DFT results

Q: What does transition-state theory on RPBE with r²SCAN+rVV10's prefactor give for an isolated Co adatom on Cu(100) with 25% Ni in the top layer (remark: not checked against measurements; the added element's arrangement is assumed; the prefactor is assumed, and may be tenfold off)?
A: The per-path rate constant for adatom exchange with a surface atom at 25 °C is 1.1 s⁻¹, the per-path rate constant for adatom exchange with a surface atom at 100 °C is 360 s⁻¹, the per-path rate constant for adatom exchange with a surface atom at 250 °C is 270000 s⁻¹ and the per-path rate constant for adatom exchange with a surface atom at 400 °C is 1.1e+07 s⁻¹.